Formula, Case, Functional, Remark, Result
amorphous HfO2 with 6.7 × 10¹⁴ F atoms/cm², "reaction F* + Hf(MeCp)2Me(OMe) → OMe* + Hf(MeCp)2MeF (Hf(MeCp)2Me(OMe) = methoxo(methyl)bis(methylcyclopentadienyl)hafnium), surface cell area 1.19 nm², p = 10 Pa", transition-state theory on ωB97M-V//r²SCAN+rVV10, not checked against measurements; one patch of a glass that a learned potential made; the slab has a lower form, "Ea for desorption of the gaseous product (Arrhenius, 250 °C) 1.22 eV; log10(k_des/s⁻¹) of the gaseous product at 250 °C 7.6"
"TiN(111), with a full layer of O in the places of the next N, and H on one O in three, carrying the product of O-H* + CoCp2 → O-Co(C5H5)* + CpH", "reaction Co(C5H5)* + H2 → CoH* + CpH, surface cell area 0.93 nm², p = 10 Pa", transition-state theory on r²SCAN+rVV10, not checked against measurements; the precursor's own reaction is doubtful; the reference surface isn't in its lowest form, log10(k_des/s⁻¹) of the gaseous product at 250 °C 7.1; log10 of the reaction probability per surface collision at 250 °C -14.1